gas-phase ion-pair formation e⁻ + InMe2(vinyl) → InMe2⁺ + C2H3⁻ + e⁻; ωB97M-V//ωB97X-D3(BJ) (remark: not checked against measurements); thermodynamic threshold energy at 0 K: 8.21 eV
gas-phase ion-pair formation e⁻ + SiBr(NMe2)2 → Si(NMe2)2⁺ + Br⁻ + e⁻; r2SCAN-D4//ωB97X-D3(BJ) (remark: not checked against measurements); thermodynamic threshold energy at 0 K: 6.43 eV
gas-phase dissociative electron attachment e⁻ + Ta(NEt)H3 → TaH3⁻ + NEt; ωB97M-V//ωB97X-D3(BJ) (remark: not checked against measurements); thermodynamic threshold energy at 0 K: 5.59 eV
the gas-phase dissociative electron attachment e⁻ + InMe(SiH3) → InMe⁻ + SiH3; PBE0-D3(BJ)//ωB97X-D3(BJ) (remark: not checked against measurements); thermodynamic threshold energy at 0 K: 0.93 eV